{"compound": "YSF", "space_group": "P-6m2", "method": "r²SCAN", "remark": "without LO-TO splitting", "highest phonon wavenumber at q = 0 (without LO–TO splitting) [cm-1]": 389}